Relaxed structures from a DFT study of a Ga dangling bond (backed by two As and one O) near the interface of Al2O3 on cation-terminated In0.5Ga0.5As(001)

They can include metastable forms and reference structures, such as a clean host or a free molecule. Learned potentials proposed many of the starting structures, and made any amorphous part.

A reaction's end (Al58As48Ga28H2In28O98), relaxed in r2SCAN:
262
Lattice="11.849 0 0 0 11.7451 0 0.4268 0.5867 31.418" pbc="T T T"
In 6.55 5.628 0.025
In 0.48 0.109 0.066
Ga 9.117 3.135 0.108
O 7.897 10.595 0.137
Ga 2.681 3.315 0.24
In 11.456 6.609 0.28
In 6.156 0.069 0.459
Ga 2.933 9.175 0.867
Ga 9.001 9.28 0.855
As 4.403 4.751 1.512
As 7.669 1.819 1.661
As 10.279 4.719 1.663
As 7.557 7.476 1.743
As 1.703 1.675 1.824
As 1.571 7.475 1.836
As 10.571 10.788 1.888
As 4.446 10.643 2.007
In 0.079 3.232 3.118
In 5.946 3.283 3.075
Ga 9.046 0.379 3.224
Ga 3.133 6.093 3.189
Ga 8.909 6.09 3.241
In 6.029 8.978 3.279
In 0.109 9.128 3.319
Ga 3.033 0.365 3.393
As 1.716 4.65 4.63
As 7.662 10.557 4.619
As 4.487 1.817 4.715
As 10.336 1.857 4.706
As 7.544 4.65 4.683
As 4.362 7.61 4.722
As 10.32 7.589 4.672
As 1.712 10.566 4.787
In 6.066 0.266 6.126
In 0.124 6.146 6.11
Ga 8.987 9.098 6.127
In 11.918 0.333 6.155
Ga 3.066 3.238 6.155
Ga 8.95 3.253 6.165
In 6.003 6.159 6.162
Ga 3.057 9.102 6.216
As 1.697 1.778 7.622
As 7.618 1.764 7.622
As 4.409 4.7 7.632
As 10.349 4.705 7.6
As 1.679 7.626 7.628
As 7.607 7.653 7.605
As 4.446 10.579 7.625
As 10.333 10.576 7.602
Ga 8.993 6.185 9.048
Ga 3.065 0.302 9.074
Ga 8.99 0.31 9.073
In 6.019 3.236 9.09
In 11.933 3.236 9.092
Ga 3.05 6.167 9.078
In 6.015 9.105 9.104
In 11.923 9.108 9.075
As 4.418 1.774 10.549
As 1.668 4.738 10.542
As 7.63 4.733 10.532
As 10.349 7.615 10.541
As 1.672 10.588 10.526
As 7.618 10.603 10.528
As 10.351 1.758 10.571
As 4.422 7.603 10.556
Ga 3.012 9.076 11.95
Ga 8.978 9.114 11.944
In 6.063 0.35 12.014
Ga 3.036 3.267 11.967
Ga 8.998 3.283 12
In 11.955 0.294 12.061
In 6.048 6.172 12.055
In 11.941 6.176 12.063
As 4.394 10.559 13.33
As 10.329 10.503 13.447
As 7.667 1.834 13.484
As 1.666 1.874 13.464
As 4.421 4.675 13.473
As 10.365 4.692 13.545
As 1.668 7.677 13.526
As 7.644 7.71 13.476
Ga 3.07 0.316 14.729
Ga 9.054 0.313 14.881
Ga 3.038 6.139 14.905
Ga 9.057 6.276 14.93
In 6 9.221 14.869
In 5.944 3.144 14.973
In 11.819 9.042 15.039
In 11.919 3.225 15.114
As 1.581 10.773 16.192
As 7.445 4.937 16.253
As 4.429 7.675 16.311
As 7.486 10.808 16.298
As 4.505 1.459 16.357
As 10.335 1.643 16.499
As 1.781 4.723 16.478
As 10.394 7.496 16.662
H 8.316 4.252 17.375
Ga 2.849 9.13 17.379
Ga 8.758 9.147 17.497
Ga 3.075 2.914 17.631
In 6.243 6.616 17.807
In 0.37 0.534 17.994
O 1.522 8.03 18.147
In 6.116 0.37 18.317
In 0.519 6.198 18.3
O 7.38 8.206 18.402
Ga 9.075 2.798 18.468
O 1.626 2.131 18.583
O 4.353 3.324 18.945
O 7.89 1.343 19.026
O 2.821 10.038 19.091
O 8.776 10.168 19.136
O 3.394 6.019 19.502
O 4.348 0.697 19.608
Al 1.378 8.999 19.595
O 5.742 10.243 19.701
O 0.744 4.623 19.761
Al 4.603 4.831 19.783
O 6.082 5.849 19.77
Al 7.252 9.314 19.788
O 11.537 9.354 19.871
O 11.647 11.792 19.942
Al 1.17 2.954 20.073
Al 10.214 10.644 20.144
Al 4.055 10.786 20.153
O 11.807 6.957 20.467
Al 4.396 2.235 20.584
Al 8.014 1.413 20.821
O 11.475 2.506 20.819
O 6.292 2.178 20.933
O 2.292 8.312 20.948
Al 3.127 6.806 20.992
O 2.623 2.928 21.088
O 9.599 0.472 21.177
Al 0.482 5.511 21.246
O 7.229 8.205 21.208
Al 11.038 8.338 21.349
O 4.788 4.02 21.371
Al 6.231 6.708 21.357
O 9.618 9.533 21.425
O 8.588 3.072 21.522
Al 11.442 0.846 21.653
O 3.216 10.606 21.805
Al 6.728 3.673 21.924
Al 10.317 3.281 21.96
O 2.152 5.653 21.986
O 4.581 6.918 21.982
O 7.355 11.889 21.982
O 4.317 1.189 22.188
O 10.99 4.902 22.241
O 1.276 0.918 22.391
Al 3.095 4.072 22.437
O 6.958 5.427 22.354
O 9.931 7.382 22.482
Al 8.529 8.541 22.51
O 0.371 9.033 22.544
Al 2.187 9.233 22.474
Al 5.992 1.074 22.644
Al 2.891 12.084 22.834
Al 9.015 11.473 22.851
O 10.901 11.431 23.068
O 11.04 2.3 23.253
O 6.54 2.687 23.382
Al 10.313 6.02 23.501
O 1.635 3.735 23.611
O 2.916 8.086 23.638
O 4.191 4.736 23.695
O 8.592 9.941 23.695
Al 1.077 2.047 23.803
Al 3.84 6.545 23.803
O 7.635 7.67 23.841
Al 11.843 10.206 23.838
O 8.857 1.159 23.976
Al 7.303 5.971 24.045
O 1.831 10.323 24.075
O 8.981 5.157 24.239
O 6.179 0.455 24.407
O 2.822 1.269 24.372
O 11.788 6.345 24.45
Al 7.348 1.767 24.629
Al 1.217 5.092 24.736
O 5.313 6.791 24.735
Al 10.344 1.659 24.911
Al 8.204 8.914 25.113
Al 2.439 8.966 25.103
O 12.122 1.443 25.246
Al 5.068 4.634 25.245
O 6.83 4.769 25.252
O 2.666 5.924 25.256
O 11.053 9.533 25.254
O 6.382 9.526 25.399
O 9.502 7.54 25.562
Al 8.566 4.126 25.717
Al 11.437 7.751 25.715
O 10.265 3.341 25.787
Al 3.722 1.442 25.895
Al 5.427 8.137 25.898
Al 6.099 11.202 25.872
O 4.657 3.008 25.97
O 7.854 2.509 26.093
O 1.28 8.296 26.218
O 3.762 8.739 26.224
O 1.067 4.287 26.317
O 9.778 12.223 26.283
O 4.594 11.78 26.56
O 8.618 9.677 26.708
Al 10.313 10.487 26.711
Al 0.769 1.034 26.854
O 4.566 5.343 26.91
Al 2.651 5.09 27.028
O 2.423 1.477 27.135
Al 11.447 3.65 27.096
Al 9.407 6.632 27.069
O 11.171 6.55 27.063
O 6.601 7.452 27.086
O 12.127 11.158 27.07
O 6.973 12.032 27.215
O 8.756 5.021 27.264
Al 8.487 1.254 27.378
Al 2.628 8.081 27.606
Al 4.89 3.647 27.742
O 11.574 2.055 27.878
O 1.947 6.436 27.99
Al 7.652 8.815 28.047
Al 5.629 6.314 28.135
O 3.137 3.797 28.216
O 10.844 9.438 28.222
O 4.192 7.542 28.417
O 6.077 9.692 28.445
Al 5.438 12.087 28.365
O 4.944 2.076 28.476
O 6.301 4.594 28.481
Al 12.138 6.19 28.461
O 8.889 7.444 28.479
O 8.844 2.643 28.555
Al 12.232 10.405 28.632
Al 8.046 4.198 28.731
O 11.772 4.48 28.692
O 1.982 9.51 28.696
Al 3.11 1.942 28.768
O 9.257 12.026 28.825
Al 10.567 1.408 29.234
O 3.734 11.891 29.16
Al 5.213 8.55 29.44
Al 10.014 8.46 29.472
O 8.453 9.48 29.535
O 6.213 7.102 29.748
O 11.456 7.171 29.688
O 11.766 11.765 29.725
Al 3.043 10.461 29.771
Al 8.093 11.14 29.797
O 6.539 12.01 29.838
O 1.744 2.124 29.924
Al 0.659 3.526 30.028
O 8.351 4.74 30.44
O 10.913 2.67 30.58
O 4.199 9.369 30.593
H 4.149 3.256 30.689
O 1.509 4.652 31.064
O 10.485 8.812 31.187
O 2.151 10.77 31.253

A reaction's end (Al58As48Ga28H2In28O98), relaxed in HSE06:
262
Lattice="11.849 0 0 0 11.7451 0 0.4268 0.5867 31.418" pbc="T T T"
In 6.522 5.634 0.03
In 0.505 0.097 0.079
Ga 9.094 3.129 0.084
O 7.877 10.579 0.132
Ga 2.676 3.305 0.235
In 11.432 6.608 0.28
In 6.154 0.052 0.466
Ga 8.981 9.268 0.846
Ga 2.936 9.162 0.852
As 4.405 4.734 1.519
As 7.661 1.81 1.658
As 10.272 4.706 1.654
As 1.701 1.672 1.83
As 1.558 7.471 1.827
As 7.543 7.464 1.751
As 10.567 10.773 1.877
As 4.448 10.625 2.011
In 0.07 3.227 3.115
In 5.948 3.271 3.078
Ga 9.046 0.372 3.217
Ga 3.125 6.087 3.182
Ga 8.909 6.079 3.239
In 6.026 8.968 3.288
In 0.104 9.122 3.315
Ga 3.035 0.355 3.394
As 1.706 4.645 4.626
As 7.658 10.552 4.619
As 4.489 1.809 4.716
As 10.338 1.848 4.703
As 7.539 4.643 4.683
As 4.359 7.599 4.722
As 10.323 7.583 4.67
As 1.704 10.559 4.784
In 6.066 0.26 6.125
In 0.122 6.141 6.108
Ga 8.986 9.092 6.125
In 11.917 0.328 6.153
Ga 3.062 3.233 6.152
Ga 8.949 3.247 6.165
In 6.001 6.151 6.16
Ga 3.054 9.095 6.214
As 1.69 1.773 7.62
As 7.612 1.759 7.621
As 4.411 4.694 7.631
As 10.352 4.701 7.599
As 1.672 7.62 7.627
As 7.601 7.647 7.602
As 4.447 10.574 7.621
As 10.336 10.572 7.601
Ga 8.991 6.181 9.047
Ga 3.063 0.298 9.072
Ga 8.99 0.306 9.072
In 6.017 3.232 9.087
In 11.931 3.232 9.089
Ga 3.049 6.163 9.078
In 6.014 9.1 9.099
In 11.923 9.106 9.073
As 4.421 1.77 10.546
As 1.663 4.734 10.54
As 7.623 4.728 10.53
As 10.351 7.614 10.538
As 1.667 10.585 10.527
As 7.61 10.6 10.523
As 10.355 1.755 10.57
As 4.425 7.603 10.554
Ga 8.976 9.115 11.939
In 6.06 0.345 12.011
Ga 3.035 3.261 11.965
Ga 8.995 3.279 11.999
In 6.047 6.171 12.05
Ga 3.012 9.074 11.952
In 11.956 0.294 12.06
In 11.941 6.176 12.058
As 4.395 10.56 13.335
As 10.331 10.505 13.444
As 7.661 1.826 13.483
As 1.665 1.868 13.466
As 4.422 4.674 13.467
As 10.368 4.694 13.536
As 1.664 7.674 13.526
As 7.636 7.714 13.468
Ga 3.071 0.314 14.744
Ga 9.054 0.309 14.885
Ga 3.038 6.135 14.907
Ga 9.061 6.287 14.915
In 5.999 9.221 14.868
In 5.939 3.14 14.961
In 11.821 9.049 15.032
In 11.918 3.226 15.101
As 7.425 4.957 16.223
As 1.573 10.772 16.205
As 4.431 7.674 16.309
As 7.482 10.799 16.303
As 4.517 1.464 16.366
As 10.333 1.661 16.488
As 1.775 4.714 16.478
As 10.404 7.496 16.651
H 8.309 4.27 17.293
Ga 2.846 9.122 17.386
Ga 8.758 9.132 17.499
Ga 3.074 2.91 17.645
In 6.239 6.614 17.812
In 0.353 0.553 17.985
O 1.521 8.022 18.158
In 6.124 0.361 18.323
In 0.525 6.194 18.298
O 7.378 8.195 18.403
Ga 9.065 2.807 18.507
O 1.621 2.131 18.591
O 7.876 1.328 19.044
O 4.348 3.32 18.959
O 2.836 10.022 19.097
O 8.784 10.146 19.137
O 3.391 6.008 19.516
O 4.363 0.69 19.614
Al 1.387 8.99 19.605
O 5.753 10.242 19.704
O 0.731 4.618 19.761
Al 4.598 4.823 19.799
O 6.072 5.845 19.766
Al 7.256 9.303 19.788
O 11.556 9.358 19.892
O 11.626 11.795 19.921
Al 1.172 2.954 20.082
Al 10.216 10.632 20.148
Al 4.064 10.781 20.157
O 11.808 6.953 20.463
Al 4.401 2.229 20.595
Al 8.011 1.403 20.835
O 11.48 2.499 20.83
O 6.293 2.176 20.947
Al 3.124 6.795 21.002
O 2.301 8.306 20.954
O 2.625 2.928 21.096
O 9.597 0.459 21.181
Al 0.475 5.507 21.244
O 7.229 8.192 21.206
O 4.789 4.013 21.382
Al 6.23 6.697 21.355
Al 11.046 8.331 21.353
O 9.621 9.513 21.418
O 8.593 3.062 21.525
Al 11.443 0.833 21.644
O 3.215 10.607 21.805
Al 6.731 3.664 21.933
Al 10.32 3.271 21.968
O 2.143 5.647 21.989
O 4.583 6.908 21.983
O 7.36 11.893 22.001
O 4.322 1.181 22.196
O 10.988 4.896 22.242
O 1.274 0.917 22.392
Al 3.091 4.073 22.443
O 6.962 5.42 22.351
O 9.936 7.373 22.482
Al 8.534 8.529 22.506
Al 2.192 9.232 22.474
O 0.379 9.018 22.55
Al 5.995 1.074 22.656
Al 2.89 12.085 22.836
Al 9.025 11.468 22.852
O 10.913 11.418 23.049
O 11.039 2.303 23.267
O 6.552 2.68 23.387
Al 10.314 6.017 23.505
O 1.637 3.732 23.617
O 2.923 8.084 23.632
O 4.187 4.742 23.698
O 8.6 9.931 23.684
Al 1.069 2.046 23.801
Al 3.843 6.546 23.805
O 7.637 7.667 23.841
Al 11.849 10.198 23.831
O 8.877 1.142 23.986
Al 7.311 5.967 24.041
O 1.835 10.315 24.068
O 8.982 5.158 24.246
O 6.191 0.456 24.418
O 2.82 1.263 24.376
O 11.786 6.341 24.453
Al 7.369 1.757 24.622
Al 1.218 5.093 24.735
O 5.309 6.797 24.739
Al 10.342 1.674 24.932
Al 8.21 8.916 25.108
Al 2.44 8.958 25.094
Al 5.064 4.651 25.248
O 6.826 4.775 25.248
O 12.12 1.457 25.252
O 2.664 5.926 25.252
O 11.062 9.539 25.254
O 6.389 9.536 25.407
O 9.508 7.548 25.558
Al 8.562 4.135 25.728
Al 11.437 7.754 25.713
O 10.266 3.355 25.805
Al 3.725 1.455 25.896
Al 5.431 8.146 25.897
Al 6.114 11.212 25.891
O 4.645 3.027 25.974
O 7.868 2.513 26.073
O 1.283 8.299 26.211
O 3.763 8.746 26.213
O 9.784 0.494 26.307
O 1.064 4.3 26.319
O 4.612 11.808 26.569
O 8.629 9.687 26.695
Al 10.32 10.497 26.706
Al 0.773 1.045 26.852
O 4.556 5.358 26.908
Al 2.647 5.101 27.023
O 2.426 1.483 27.135
Al 11.453 3.659 27.104
Al 9.405 6.647 27.066
O 11.168 6.563 27.065
O 6.6 7.463 27.088
O 12.132 11.171 27.067
O 6.985 12.048 27.232
O 8.736 5.047 27.263
Al 8.492 1.287 27.396
Al 2.634 8.089 27.595
Al 4.874 3.667 27.74
O 11.583 2.063 27.886
O 1.949 6.449 27.986
Al 7.661 8.833 28.037
Al 5.621 6.331 28.132
O 3.126 3.81 28.213
O 10.855 9.453 28.217
O 4.194 7.558 28.405
O 6.093 9.696 28.446
Al 5.443 12.125 28.369
O 4.937 2.103 28.483
O 8.772 2.679 28.543
O 6.275 4.62 28.482
Al 12.141 6.202 28.458
O 8.892 7.465 28.474
Al 0.403 10.405 28.616
Al 8.014 4.229 28.73
O 11.777 4.491 28.694
O 1.998 9.524 28.682
Al 3.107 1.957 28.766
O 9.266 12.072 28.858
O 3.743 11.907 29.156
Al 10.629 1.374 29.252
Al 5.22 8.558 29.427
Al 10.019 8.476 29.461
O 8.472 9.511 29.509
O 11.472 7.188 29.686
O 11.802 11.753 29.73
O 6.199 7.106 29.755
Al 3.058 10.473 29.758
Al 8.089 11.161 29.789
O 6.535 12.028 29.846
O 1.741 2.124 29.924
Al 0.656 3.526 30.027
O 8.322 4.755 30.446
O 10.906 2.67 30.566
O 4.204 9.374 30.579
H 4.15 3.247 30.684
O 1.505 4.639 31.071
O 10.461 8.793 31.185
O 2.171 10.773 31.242
